First-principles data

TPSS gives rhombohedral GaAl3PAs3 (space group R3m) (remark: doubtful: it includes the strain energy of another functional's geometry) a formation energy per atom of -0.47 eV/atom. hybrid DFT (HSE06) gives rhombohedral LaNiCuGa (space group R3m) a formation energy per atom of -0.45 eV/atom. N12 gives tetragonal VAu (space group P4/nmm) (remark: doubtful) a formation energy per atom of 0.05 eV/atom. DFT-LDA gives monoclinic TlCdFI2 (space group P2_1/m) (remark: doubtful: it includes the strain energy of another functional's geometry) a formation energy per atom of -1.22 eV/atom.